amorphous phase of SiO2, reaction Si-O + NH3 → Si-NH2 + H-O of one molecule with one Si-O bond, scission of a representative 1.63 Å bond, with 4 O around the attacked silicon and 2 Si subtending 125° at the leaving oxygen / PBE0-D3(BJ) on r²SCAN+rVV10 geometries (remark: not checked against measurements; a learned potential made the glass) / initial-state energy (molecule next to the bond) referenced to the free gas and the bare glass -0.26 eV
bixbyite In2O3, Cu(In) center, charge +1, spin 3/2, on the In site with 6 O at a mean 2.18 Å, about C1 symmetry, nucleus: O with 1 Cu at 2.01 Å and 3 In at 2.17 to 2.23 Å, 2.01 Å from the atom with the most spin, mean of 2 alike / HSE06 (remark: the ground state is unsure) / principal component of A(¹⁷O) with the smallest absolute value -6.52 MHz / principal component of A(¹⁷O) with the second-largest magnitude -7.19 MHz / principal component of A(¹⁷O) with the largest absolute value -37.4 MHz / core-polarisation term of the isotropic ¹⁷O HFCC 8.61 MHz
diamond (C), Ir(C) center, lowest-energy configuration for each charge state / HSE06 / acceptor level (-/0) above Ev 4.32 eV / dε(0/-1)/dP, referenced to the VBM 3 meV/GPa / linear pressure coefficient of E_CBM − ε(0/-1) 3 meV/GPa
one Sb atom on free-standing monolayer 1T-PtS2 with one S vacancy in the upper face / r²SCAN+rVV10 (remark: this method missed its lab check; may not be converged) / E_bind at the most favourable binding site, free-atom reference, positive when bound 3.52 eV / saddle-point energy for passing through, measured from the free-atom limit -0.39 eV / E_f at the lowest-energy site (μ_Sb = bulk Sb) -0.73 eV / energy at the through-sheet saddle point with respect to bulk antimony 2.40 eV / energy change from an adatom on the pristine sheet to the most stable site -2.59 eV / saddle-point energy for permeation through the sheet, relative to an adatom on the pristine sheet 0.54 eV